[DFT-r2SCAN] parkerite-type Pd3Bi2Se2, +0.75% uniaxial strain along [001]: cell volume per atom = 22.4 A^3/atom
[GAM] Sc5Co (C2/m), +0.5% biaxial strain in the (001) plane: computed band-gap energy = 0.00 eV
[DFT-HSE06] Be2Zn3S3Te2 (R3m), +5.4% shear strain between [0001] and [1-100]: mean NN distance = 2.298 Å, shortest Be–X distance (X in the first shell) = 2.073 Å, longest Be–neighbour distance in the first coordination sphere = 2.417 Å
[TASK] CdAlNO (Pmc21), on the lattice of ZnAlNO: CBM effective mass = 0.30 m_e
[r2SCAN+SOC] LuScMn4C4 (F222), +3.6% biaxial strain in the (001) plane, other dimensions held: DOS near E_F (about ±0.2 eV) = 0.761 states/eV per atom
[MEAM (force field)] Co3Ni (I4/mmm): cell volume per atom = 11.0 A^3/atom
[HSE06+D3(BJ)] C5H4Br2OS2 (C2/c), at 1 GPa (remark: doubtful: the result may have an error that comes from the set-up or the analysis): CBM effective mass = 1.57 m_e
[DFT-PBEsol] Zr2MoAu (P4/mmm): Debye temperature from elastic constants = 256.9 K
[SCAN+rVV10] cubic silver tantalate, on the lattice of KTaO3: CBM effective mass = 0.35 m_e
[DFT-PBEsol] CsNa2P (Fm-3m): formation energy per atom = -0.18 eV/atom
[DFT-PBEsol] MgNbCo4Ga2 (P4/mmm): net magnetic moment μ = 0.13 μB per atom
[DFT-HSE06] Sr4As2ClBr (P-1), at 1.5 GPa: CBM effective mass = 0.37 m_e
[DFT-HSE06] TaCo6Si5 (Cmmm), at 6 GPa: cell volume per atom = 10.7 A^3/atom
[HSE06+D3] BClBrI (P21/m), -1% biaxial strain in the (010) plane: computed minimum direct energy gap = 4.692 eV
[DFT-PBEsol] SrNiGe2 (Cmcm), -2.4% biaxial strain in the (010) plane: DOS near E_F (about ±0.2 eV) = 0.478 states/eV per atom, E_strain = 8.163 meV atom⁻¹, half-trace of the in-plane stress tensor (compression negative) = -2.884 GPa
[PET-OMat-S (machine-learned potential)] ordered CdPbSSe0.5Te0.5 (Amm2): wavenumber of the lowest-lying optical phonon at the Brillouin zone centre (negative if imaginary) = 16.96 cm^-1
[r2SCAN+rVV10] Ti2Pt8Zn3InGa2 (I4/mmm): DOS near E_F (about ±0.4 eV) = 0.341 states/eV per atom
[DFT-r2SCAN] Zr2Ir3CuSi4 (P-4m2), +1% biaxial strain in the (001) plane: strain perpendicular to the (001) plane = -1.508 %
[PET-OMAD-S (machine-learned potential)] AgSbSeS (R3m): cell volume per atom = 21.5 A^3/atom
[vdW-DF2] MoB (I41/amd), +2% uniaxial strain along [001]: computed band-gap energy = 0.00 eV; vs experiment: unstrained MoB (α, I41/amd): band gap 0 eV (metallic, no gap)
[PBEsol+DMFT] NiZn7 (Fm-3m), -3.6% biaxial strain in the (111) plane: maximum PM-phase persistent d-shell moment = 0.040 μB, maximum equal-time d-shell moment = 0.871 μB, quasiparticle mass enhancement = 1.070
[optB86b-vdW+U+SOC] NpBr4 (I41/amd): highest spin moment of any atom = 2.255 μB, largest absolute orbital contribution to an atom's magnetic moment = 0.118 μB
[SCAN] Ta2Mn3Co (R-3m): DOS near E_F (about ±0.2 eV) = 0.991 states/eV per atom
[DFT-HSE06] Cd5Hg2Se7 (R3m): computed band-gap energy = 0.80 eV